Simulation summary

* O vacancy near the interface of SiO2 on polar 4H-SiC surfaces, 5.6 Å into the amorphous SiO2 from interface 2, the C face, (000-1), of 4H-SiC against SiO2, total charge 0, reaction: Si-Si + H2O → Si-OH + H-Si: HSE06 hybrid DFT (remark: one path at one site in one model; an end point may not be fully relaxed; not checked against measurements) E_IS relative to neutral site + H2O(g) 0.06 eV, ΔE_TS vs. neutral site + H2O(g) 1.97 eV, relative energy of the final state (zero: separated neutral site and H2O gas molecule) -1.11 eV